Computed values

formula, space group, method, mass per unit volume [g cm⁻³], energy above the lowest-energy combination of other phases [meV atom⁻¹]
KNa2FeO3, Pnma, r2SCAN+U, 3.05, -10